Simulation summary

r2SCAN predicts that tetragonal Hf<sub>3</sub>Pd<sub>12</sub>Zn (space group P4/mmm, #123) has a Hf 5d PDOS at E<sub>F</sub> (states/eV/Hf atom) of 0.27, a Pd 4d PDOS at E<sub>F</sub> (states/eV/Pd atom) of 0.29 and a Zn 3d PDOS at E<sub>F</sub> (states/eV/Zn atom) of 0.017.
r2SCAN gives tetragonal MgCo<sub>3</sub>Ga<sub>2</sub> (space group P4/mmm, #123) a R(450 nm) of 48 %, a R(550 nm) of 52 %, a R(633 nm) of 53 % and a R(650 nm) of 54 %.